Q: What does RPBE//r2SCAN+rVV10 give for the etch step (*O)3Si(NH2) + HF(g) + H2O(g) → (*O)2SiF(NH2) + *OH + H2O(g) (HF breaking the Si-O back bond, with H2O as the proton's relay) on OH-terminated SiO2(101) (α-cristobalite, single silanols, 4.9 OH nm⁻²) (1.63 nm² cell) (remark: not checked against measurements; a better way to the gas may need less)?
A: The desorption energy E_des of the volatile product is 0.23 eV.